Calculated properties

When hafnium monocarbide (HfC) (space group P3m1) is calculated with HSE06@PBE, the calculated minimum vertical band gap is 1.393 eV.